Computed values

DFT-r2SCAN gives NaCu2O2 (Pnma) (at 300 K) a median speed of the phonons responsible for heat conduction along the hardest heat-flow direction of 1.5 km/s and a median relaxation time of heat-carrying phonons along the lowest-κ direction of 26 ps.
r2SCAN+SOC predicts that free carriers (electrons) in Ca₂GeS₃ (Immm) has a S (300 K, doping 1e+18 cm⁻³) of -518 μV/K, a S (300 K, doping 1e+19 cm⁻³) of -322 μV/K, a S (300 K, doping 1e+20 cm⁻³) of -137 μV/K and a S (300 K, doping 1e+21 cm⁻³) of -42 μV/K.
DFT-r2SCAN predicts that ZrCuSiAs-type LaMnAsO (600 K) has a lattice thermal conductivity κ_L of 5.1 W/m-K, a phonon thermal conductivity of the isotopically pure crystal of 5.1 W/m-K, a lattice thermal conductivity of a polycrystal with 100 nm grains of 3.6 W/m-K, a thermal diffusivity α (lattice only) of 2.4 mm²/s, a volumetric heat capacity at constant volume of 2.10 MJ/(m³ K) and a heat-capacity-weighted phonon–phonon linewidth in per cent of frequency of 2.6.
DFT-r2SCAN predicts that RbLi₂Ga₂(BO₃)₃ (P2/c) has a conduction-band Fröhlich electron–phonon coupling constant of 3.04, a conduction-band polaron binding energy of 160 meV, an electron polaron effective mass of 0.99 m0 and a mean energy of the longitudinal polar phonons of 50 meV.